DFT results

According to r2SCAN, Ca2ScO3 [C2/m, no. 12] has an E_f of -3.15 eV per atom.